Computed values

At the r2SCAN+rVV10 level, cubic Ge(110) covered by orthorhombic OsP2(101), fit 3 shows a work of separation of 2.24 J/m², a shortest distance across of 2.39 Å and an interface dipole of 0.292 eV.
At the r2SCAN+rVV10 level, tetragonal Bi2O2Se(101) covered by cubic Na2O(111) shows a work of separation of 0.782 J/m², a shortest distance across of 2.13 Å and an interface dipole of -1.64 eV.
According to r2SCAN+rVV10, cubic RbMnF3(100) covered by orthorhombic SiSe2(010) has a work of separation of 0.326 J/m², a shortest distance across of 2.83 Å and an interface dipole of -0.671 eV.
According to r2SCAN+rVV10, tetragonal Ti5Se4(110) covered by trigonal PdTe2(0001) has a work of separation of 0.843 J/m², a shortest distance across of 2.71 Å and a contact potential of 1.26 eV.
According to r2SCAN+rVV10, tetragonal ZrH2(112) covered by hexagonal TaSi2(10-10) has a work of separation of 3.38 J/m², a shortest distance across of 1.93 Å and a contact potential of 0.787 eV.
According to r2SCAN+rVV10, cubic NaBr(100) covered by triclinic HfZrO4(101) [baddeleyite (-101)] has a work of separation of 0.658 J/m², a shortest distance across of 2.21 Å and an interface dipole of 0.342 eV.
According to r2SCAN+rVV10, Pm-3m HoRh(110) on Pm-3m NdZn(100) has a work of separation of 2.53 J/m², a shortest distance across of 2.43 Å and a contact potential of -0.343 eV.
According to r2SCAN+rVV10, cubic CdSe(111)A covered by cubic Li2O(111) has a work of separation of 0.506 J/m², a shortest distance across of 2.41 Å and an interface dipole of -1.67 eV.
At the r2SCAN+rVV10 level, cubic MgSe2(110) covered by tetragonal NbIr(100) (remark: this method failed a lab check: work of separation) shows a work of separation of 3.36 J/m².
According to r2SCAN+rVV10, Ni(001) on LiGaO2(010) (β-NaFeO2 structure) (remark: this method failed a lab check: a work of adhesion's change between two substrates) has a work of separation of 1.83 J/m², a work of adhesion (at most twice the metal's surface energy) of 1.83 J/m² and a contact angle of 112 degrees.
At the r2SCAN+rVV10 level, cubic CaF2(111) covered by tetragonal TaAs(103) (remark: this method failed a lab check: work of separation) shows a work of separation of 0.585 J/m².
According to r2SCAN+rVV10, tetragonal FeGa3(001) covered by hexagonal MoP(10-10) (remark: this method failed a lab check: work of separation) has a work of separation of 2.25 J/m².